Simulation summary

[transition-state theory on rev-vdW-DF2//r²SCAN+rVV10 (no better than guessing on published processes)] bare W(110) versus hydroxylated monoclinic ZrO2(-111), with 4.5 bridging OH per nm², initial uptake of tetrakis(dimethylamido)hafnium after the inhibitor bis(dimethylamino)dimethylsilane (100 Pa; a layer with a one-molecule gap in each cell wherever it stays), precursor at 10 Pa (remark: this method missed its lab check on sticking probabilities; first steps on ideal surfaces, not a film's selectivity; this approach missed its lab check on selectivity; uptake on W(110) may be too high): log10 of the ratio of the uptake rate on W(110) to that on ZrO2 at 150 °C = 1.2